DFT results

Task: estimate the r²SCAN result for the (101) surface of SmRh2B2C [I4/mmm] (ending in half a plane of Sm over Rh).
Answer: work function 3.04 eV

Task: estimate the r²SCAN result for the iron trialuminide (111) surface [P42/mnm, no. 136] (outermost layer a half layer of Al, subsurface Al).
Answer: work function 4.25 eV